DFT results

Ni6Si2Ge (space group P-6), at 5 GPa
functional: LDA
DOS within ~0.2 eV of E_F: 0.312 states/eV per atom

PdNi3Sn4 (space group Pm)
functional: LDA
DOS within ~0.2 eV of E_F: 0.294 states/eV per atom

Bi2RuFeO6 (space group R3)
functional: AM05
DOS within ~0.2 eV of E_F: 0.579 states/eV per atom
spin polarisation of the electronic states near the Fermi level: 39.18 %
maximum site-projected spin moment: 3.379 μ_B

Sr2RhO4 (space group I4/mmm), at 10 GPa
functional: PBEsol
remark: doubtful
DOS within ~0.2 eV of E_F: 0.499 states/eV per atom
spin polarisation of the electronic states near the Fermi level: -17.44 %
maximum site-projected spin moment: 0.438 μ_B

Ru2RhAl3 (space group P-3m1)
functional: MS2
DOS within ~0.2 eV of E_F: 0.447 states/eV per atom

VWCN (space group Pmm2)
functional: PBE
DOS within ~0.2 eV of E_F: 0.133 states/eV per atom

Mg2ZnCu3 (space group R-3m)
functional: PBEsol
DOS within ~0.2 eV of E_F: 0.374 states/eV per atom

MnTe (space group P63/mmc)
functional: LDA
DOS within ~0.2 eV of E_F: 1.199 states/eV per atom
average electron speed at the Fermi level: 2.357 10⁵ m/s
spin polarisation of the electronic states near the Fermi level: -26.47 %
maximum site-projected spin moment: 1.606 μ_B
expt.: MnTe (NiAs type, P63/mmc): ordered moment 5 μB (for Mn)

AlTaRuCo5 (space group Pmm2)
functional: PBEsol
DOS within ~0.2 eV of E_F: 1.319 states/eV per atom
spin polarisation of the electronic states near the Fermi level: -23.62 %
maximum site-projected spin moment: 0.768 μ_B

θ-Al2Cu, at 3 gigapascals
functional: PBEsol
DOS within ~0.2 eV of E_F: 0.331 states/eV per atom
direction-averaged ω_p: 8.767 eV
intraband plasma energy for polarisation parallel to the basal plane: 8.598 eV
free-carrier plasma energy in the c direction: 9.096 eV
⟨ρλ⟩ (orientational average): 7.539 10⁻¹⁶ Ω m²
ρλ figure of merit for basal-plane transport: 8.021 10⁻¹⁶ Ω m²

Al (space group Fm-3m), at 12 GPa
functional: PBE
DOS within ~0.2 eV of E_F: 0.350 states/eV per atom
average electron speed at the Fermi level: 14.68 10⁵ m/s

FeCo2 (space group P-6m2), +2.4% (0001) biaxial strain
functional: r2SCAN
DOS within ~0.2 eV of E_F: 1.159 states/eV per atom
spin polarisation of the electronic states near the Fermi level: -78.12 %
maximum site-projected spin moment: 2.690 μ_B